Calculated properties

formula; case; method; remark; energy of reaction to the separated products [eV]; ΔE_rxn (adsorbed products, before desorption) [eV]; desorption energy of the gaseous product [eV]
Si(100)-(2×1), with one OH and one H on each dimer, and every OH on the same side of the row; "reaction O-H* + O-AlCl2* → (O)2AlCl* + HCl (later ligand exchange; following O-H* + AlCl3 → O-AlCl2* + HCl; the grafted Al is bonded to one O and one OH of the surface), 1.18 nm² cell"; r2SCAN+rVV10; not checked against measurements; 1.57; 0.93; 0.64